DFT results

BaHfAs2O8 (P-3), Bi_As center, with 25% bismuth by hybrid DFT (HSE06) -> lattice constant a 5.437 Å, lattice constant c 7.693 Å, mean distance from the doped site to its 4 nearest neighbours 1.968 Å, change in volume per atom 2.900 %
tetragonal palladium sulfide, Sb_Pd center (site 2 of 3), with 6.25% antimony by DFT (r2SCAN) -> lattice constant a 6.555 Å, lattice constant c 6.653 Å, mean distance from the doped site to its 4 nearest neighbours 2.622 Å, change in volume per atom 2.774 %
IrCo2 (P-3m1), Ni_Co center (site 4 of 4), with 12.5% nickel by DFT (r2SCAN) (remark: not the ground state) -> lattice constant a 2.624 Å, lattice constant c 24.62 Å, mean distance from the doped site to its 12 nearest neighbours 2.550 Å, change in volume per atom -0.002 %
Ti2RhPtCu2Al2 (P-4m2) by DFT (r2SCAN) -> lattice constant a 4.294 Å, lattice constant c 6.093 Å
dicalcium cuprate (Ca2CuO3) (Immm), Bi_Cu center, with 11.1% bismuth by DFT (r2SCAN) -> lattice constant a 3.271 Å, lattice constant b 3.818 Å, lattice constant c 12.25 Å, mean distance from the doped site to its 4 nearest neighbours 2.145 Å, change in volume per atom 2.893 %
Cs2GeSe4 (P-1) by DFT (r2SCAN) -> lattice constant a 7.747 Å, lattice constant b 8.657 Å, lattice constant c 9.807 Å
RbKAgP (Amm2) by DFT (r2SCAN) -> lattice constant a 6.019 Å, lattice constant b 10.11 Å, lattice constant c 7.832 Å
NbMo3Al2C2 (P3m1) by DFT (r2SCAN) -> lattice constant a 3.041 Å, lattice constant c 13.54 Å
YInSn (P3m1) by DFT (r2SCAN) -> lattice constant a 4.559 Å, lattice constant c 4.575 Å, density 6.501 g/cm³, mean distance to the nearest neighbour 2.952 Å, shortest distance between two atoms 2.866 Å
NbTi2SiC4 (P3m1) by DFT (r2SCAN) -> lattice constant a 3.273 Å, lattice constant c 10.90 Å, density 4.346 g/cm³, mean distance to the nearest neighbour 1.990 Å, shortest distance between two atoms 1.953 Å
RuCo2Ni2Al5 (Amm2) by DFT (PBEsol) -> lattice constant a 2.941 Å, lattice constant b 4.020 Å, lattice constant c 20.10 Å, density 6.586 g/cm³, mean distance to the nearest neighbour 2.461 Å, shortest distance between two atoms 2.432 Å
IrPTe (Pbca), Sn substituting for P, 1 in 8 by DFT (r2SCAN) -> lattice constant a 6.129 Å, lattice constant b 6.136 Å, lattice constant c 12.41 Å, mean distance from the doped site to its 4 nearest neighbours 2.625 Å, change in volume per atom 2.652 %